Computed values

Q: What does PET-OMAD-S (machine-learned potential) give for MoN5Ti4 (R-3m, No. 166) (ε_[0001] = +1.5%, uniaxial)?
A: The energy relative to the unstrained cell is 1.544 meV/atom and the uniaxial stress, positive in tension is 3.541 GPa.

Task: estimate the r2SCAN meta-GGA result for NaCl-type MnTe (remark: not the ground state).
Answer: density of states within about 0.2 eV of the Fermi level 0.182 states/eV per atom, mean Fermi velocity 4.664 10⁵ m/s, spin polarisation near the Fermi level 59.14 % and largest spin moment on one atom 4.497 μB
When MnTe (NiAs type, P63/mmc) is measured, the ordered moment is 5 μB (for Mn).

Q: What does DFT (PBE) give for Ag2AlSc (Fm-3m, No. 225)?
A: The energy of formation is -0.3 eV per atom.

Q: What does DFT (PBE) give for Co2CuNi (P3m1, No. 156) (same cell size and shape as IrCo2Ni)?
A: The density of states within about 0.2 eV of the Fermi level is 0.859 states/eV per atom, the mean Fermi velocity is 3.283 10⁵ m/s, the spin polarisation near the Fermi level is -59.74 % and the largest spin moment on one atom is 1.710 μB.